Calculated properties

Ga₂AlN₂P (P3m1) | DFT-PBEsol (remark: doubtful) | c-axis unscreened plasma energy: 1.777 eV